Calculated properties

Q: What does rev-vdW-DF2//r2SCAN+rVV10 give for initially clean bixbyite In2O3(111) with 6.8 adsorbed H atoms per nm² (surface area of 1.78 nm² per cell) (remark: a rebuilt layer, which a real surface needn't reach; electrons probably enter the slab's conduction band, so it's sensitive to the cell and method)?
A: The surface-modification-induced change in vacuum level relative to the electrostatic potential at the slab center is -0.98 eV.

Q: What does rev-vdW-DF2//r2SCAN+rVV10 give for initially clean, siloxane-terminated α-quartz SiO2(0001) with 3.5 O/nm² replaced by F (2 F per O) (surface area of 1.44 nm² per cell) (remark: a rebuilt layer, which a real surface needn't reach)?
A: The surface-modification-induced change in vacuum level relative to the electrostatic potential at the slab center is 0.52 eV.

Q: What does HSE06//r2SCAN+rVV10 give for initially bare Si0.5Ge0.5(100), with buckled dimers (p(2×2)), after adsorbing 3.3 HCl per nm² (surface area of 1.23 nm² per cell) (remark: one random arrangement of the alloy; r2SCAN+rVV10 missed its lab check on level shifts)?
A: The surface-modification-induced change in vacuum level relative to the electrostatic potential at the slab center is 0.43 eV.

Task: estimate the HSE06//r2SCAN+rVV10 result for initially bare wurtzite ZnO(10-10), after adsorbing 0.7 HBr per nm² (1.34 nm² cell).
Answer: surface-modification-induced change in vacuum level relative to the electrostatic potential at the slab center 0.14 eV

Q: What does RPBE//r2SCAN+rVV10 give for the initially clean α-Al2O3(0001) surface after adsorption of 10.2 HBr molecules per nm² (surface area of 1.37 nm² per cell) (remark: a rebuilt layer, which a real surface needn't reach)?
A: The surface-modification-induced change in vacuum level relative to the electrostatic potential at the slab center is 2.65 eV.

Q: What does RPBE//r2SCAN+rVV10 give for an otherwise bare amorphous InGaZnO4 slab carrying 7.7 adsorbed HF per nm² (surface area of 1.16 nm² per cell) (remark: a rebuilt layer, which a real surface needn't reach; one patch of a glass that a learned potential made)?
A: The surface-modification-induced change in vacuum level relative to the electrostatic potential at the slab center is -0.31 eV.

Task: estimate the r2SCAN+rVV10 result for the surface formed by adsorbing HCl on bare rutile TiO2(110) at an areal density of 5.2 nm⁻² (surface area of 1.15 nm² per cell) (remark: a rebuilt layer, which a real surface needn't reach; sensitive to the slab's thickness).
Answer: surface-modification-induced change in vacuum level relative to the electrostatic potential at the slab center 0.47 eV

Task: estimate the rev-vdW-DF2//r2SCAN+rVV10 result for initially bare NiO(100), after replacing 2.9 O per nm² by 2 Cl each (1.38 nm² cell) (remark: a rebuilt layer, which a real surface needn't reach).
Answer: surface-modification-induced change in vacuum level relative to the electrostatic potential at the slab center 1.38 eV

Task: estimate the HSE06//r2SCAN+rVV10 result for AlN(10-10), with one OH on each top Al and one H on each top N, after adsorbing 1.1 HF per nm² (0.93 nm² cell) (remark: a rebuilt layer, which a real surface needn't reach; the starting surface has a lower form).
Answer: surface-modification-induced change in vacuum level relative to the electrostatic potential at the slab center -0.87 eV

Task: estimate the RPBE//r2SCAN+rVV10 result for diamond (100) surface, initially bare with (2×1) symmetric dimers, with 4.0 × 10¹⁴ F atoms/cm² adsorbed (surface area of 1.01 nm² per cell) (remark: r2SCAN+rVV10 missed its lab check on level shifts; r2SCAN+rVV10's magnetism here may be an artefact).
Answer: surface-modification-induced change in vacuum level relative to the electrostatic potential at the slab center 0.48 eV

Task: estimate the HSE06//r2SCAN+rVV10 result for β-Si3N4(0001) (6.0 OH/nm², 6.0 NH/nm²) after F substitution of 4.0 OH/nm² (surface area of 1.50 nm² per cell) (remark: the starting surface has a lower form).
Answer: surface-modification-induced change in vacuum level relative to the electrostatic potential at the slab center -0.24 eV

Task: estimate the r2SCAN+rVV10 result for Cl-covered Ge(100) at 4.7 Cl atoms/nm², starting from the clean p(2×2) buckled-dimer surface (surface area of 1.28 nm² per cell) (remark: this method missed its lab check on level shifts).
Answer: surface-modification-induced change in vacuum level relative to the electrostatic potential at the slab center 1.17 eV

Q: What does r2SCAN+rVV10 give for HCl-treated amorphous HfO2 with 5.0 HCl/nm² adsorbed on a surface that started with 6.7 OH/nm² (surface area of 1.20 nm² per cell) (remark: a rebuilt layer, which a real surface needn't reach; one patch of a glass that a learned potential made)?
A: The surface-modification-induced change in vacuum level relative to the electrostatic potential at the slab center is 1.44 eV.

Q: What does RPBE//r2SCAN+rVV10 give for GaN(0001) with a mixed termination of 75% Ga–OH and 25% Ga–H2O, after Cl replaces 1.0 × 10¹⁴ OH per cm² (surface area of 1.05 nm² per cell) (remark: the polar slab has an unscreened field; the starting surface has a lower form)?
A: The surface-modification-induced change in vacuum level relative to the electrostatic potential at the slab center is 0.12 eV.

Task: estimate the rev-vdW-DF2//r2SCAN+rVV10 result for the (-111) surface of monoclinic ZrO2, bare at first, then loaded with 3.0 HBr per nm² (surface area of 1.33 nm² per cell) (remark: a rebuilt layer, which a real surface needn't reach).
Answer: surface-modification-induced change in vacuum level relative to the electrostatic potential at the slab center 0.44 eV

Task: estimate the HSE06//r2SCAN+rVV10 result for the clean rutile SnO2(110) surface after O → 2 Cl exchange at 0.8 O sites per nm² (surface area of 1.29 nm² per cell) (remark: sensitive to the slab's thickness).
Answer: surface-modification-induced change in vacuum level relative to the electrostatic potential at the slab center 0.17 eV

Task: estimate the RPBE//r2SCAN+rVV10 result for initially bare MgO(100), after adsorbing 11.4 HBr per nm² (1.41 nm² cell) (remark: a rebuilt layer, which a real surface needn't reach).
Answer: surface-modification-induced change in vacuum level relative to the electrostatic potential at the slab center 2.45 eV

Q: What does HSE06//r2SCAN+rVV10 give for surface-hydroxylated hexagonal La2O3(0001) with a rearranged, OH-bearing structure, after adsorption of 1.7 × 10¹⁴ HCl molecules/cm² (surface area of 1.20 nm² per cell) (remark: a rebuilt layer, which a real surface needn't reach)?
A: The surface-modification-induced change in vacuum level relative to the electrostatic potential at the slab center is 1.06 eV.

Task: estimate the rev-vdW-DF2//r2SCAN+rVV10 result for the clean (2×2) adatom-reconstructed Si(111) surface, with rest atoms, after uptake of 7.8 H atoms/nm² (surface area of 1.53 nm² per cell) (remark: a rebuilt layer, which a real surface needn't reach; r2SCAN+rVV10 missed its lab check on level shifts).
Answer: surface-modification-induced change in vacuum level relative to the electrostatic potential at the slab center -0.22 eV

Task: estimate the rev-vdW-DF2//r2SCAN+rVV10 result for monolayer MoS2 with 0.7 O per nm² adsorbed (surface area of 1.40 nm² per cell).
Answer: surface-modification-induced change in vacuum level relative to the electrostatic potential at the slab center 0.27 eV

Q: What does r2SCAN+rVV10 give for a rearranged form of amorphous Ta2O5 with OH, after adsorbing 1.6 HF per nm² (1.27 nm² cell) (remark: one patch of a glass that a learned potential made)?
A: The surface-modification-induced change in vacuum level relative to the electrostatic potential at the slab center is 0.53 eV.

Task: estimate the rev-vdW-DF2//r2SCAN+rVV10 result for hydroxylated β-Ga2O3(010), with 5.8 terminal OH and 5.8 bridging OH per nm², after replacing 8.7 OH per nm² by F (1.37 nm² cell) (remark: a rebuilt layer, which a real surface needn't reach).
Answer: surface-modification-induced change in vacuum level relative to the electrostatic potential at the slab center 1.66 eV